DFT results

Ba2ZnSb2 in Ibam, electrons by HSE06 + spin-orbit coupling → highest power factor over relaxation time (with a coefficient of at least 100 microvolt per K, 600 K) 22 ×10¹⁰ W/(m K² s)
SrCaAgBi in F-43m by r2SCAN + spin-orbit coupling (remark: The undoped crystal's own electrons and holes change the coefficient by 10 μV/K or more up to 10¹⁹ per cm³ at 300 K, up to 10²⁰ at 600 K and up to 10²⁰ at 900 K, and the second set's often at heavier doping and lower temperature too. Those values, of which some even have their sign reversed, hang on the gap, and on giving electrons and holes the same relaxation time. r2SCAN usually makes a gap too narrow. HSE06 gives these bands a gap of 0.05 eV) → undoped Seebeck coefficient (300 K) -62 μV/K, undoped Seebeck coefficient (600 K) -48 μV/K, undoped Seebeck coefficient (900 K) -30 μV/K